DFT results

| Crystal | System | Theory | Remark | Harmonic vibrational frequency (intensity-weighted average) [cm-1] |
|---|---|---|---|---|
| amorphous SiO2 with 4.1 OH per nm² | band of the O-H stretch of hydrogen-bonded OH bonded to Si (the higher in wavenumber of 2 such; 2 modes per cell) at the reacting site before the step O-H* + (O)2Hf(C5H5)(NMe2)* → (O)3Hf(C5H5)* + HNMe2 (earlier: HfCp(NMe2)3 binds at O-H and loses NMe2 as HNMe2, then the grafted group loses NMe2 as HNMe2 to another O-H), 1.5 nm² cell | PBEsol | such values missed their lab check in r2SCAN+rVV10; one small patch, and a learned potential made the glass | 3375 |